r2SCAN gives rhombohedral Rb4Ba6Ni5Ir5O30 (space group R-3m) a formation energy per atom of -1.62 eV atom⁻¹.
r2SCAN predicts that trigonal TiVSb (space group P-3m1) has a net magnetic moment μ of 0.08 μB per atom.
r2SCAN gives the (310) facet of monoclinic MnTc3O8 (space group C2/m) a surface energy γ of 1.62 J m⁻².
r²SCAN+rVV10 gives (O2)Al2F8 (space group Immm) a V/N of 10.3 Å³/atom.
r²SCAN+rVV10 predicts that monoclinic RbNaCrSe2 (space group P21/m) has a formation energy per atom of -1.03 eV atom⁻¹.
r2SCAN gives orthorhombic Ti2RhCu2Ge2Si2 (space group Pnma) a formation energy per atom of -0.49 eV atom⁻¹.
r2SCAN predicts that hexagonal CoIr2 (space group P63mc) has a maximum local magnetic moment of 2.06 μ_B, a magnetic polarization J of 0.00 T, an unsigned degree of spin polarisation at E_F of 0.00 % and an energetic preference for ferromagnetism over the lowest-lying alternative ordering of -36 meV per magnetic atom.
PBEsol+DMFT at 600 K with a fixed double counting, paramagnetic predicts that tetragonal Ti2V5Al (space group P4/mmm) has a DMFT spectral gap in the paramagnetic state of 0.0 eV, a DMFT mass renormalization of 1.55, a DMFT Sommerfeld coefficient per mole of formula units of 54.0 mJ/(mol K²), a maximum instantaneous local moment along a single axis (DMFT) of 2.08 μ_B and a largest dynamically screened local magnetic moment along a single axis in the paramagnetic phase (DMFT) of 0.71 μ_B.